First-principles data

Within r²SCAN with HSE06 band edges, the calcium self-interstitial in Ca2B6O11 (space group P21/c) (in the growth that favours it most) is found to have a formation energy with Fermi level at valence band top (charge +1) of 0.12 eV.

Within r²SCAN with spin–orbit coupling, TiVSb (space group I4/mmm) is found to have a magnetic anisotropy constant of -0.0040 MJ/m³ and a magnetic anisotropy energy of -0.0013 meV per magnetic atom.